Simulation summary

At the PBEsol+DMFT level, a neutral Pd monovacancy (VPd) (site 2 of 4) in Pd₉FeZr₂ in P4/mmm (supercell of 24 atoms) shows a largest lasting moment of a d shell in the paramagnet of 2.960 μB and a largest instantaneous moment of a d shell of 3.043 μB.
According to PBEsol+DMFT, Co₅Rh₃ in I-4m2 has a largest lasting moment of a d shell in the paramagnet of 1.000 μB, a largest instantaneous moment of a d shell of 1.734 μB and a mass enhancement of the quasiparticles of 2.297.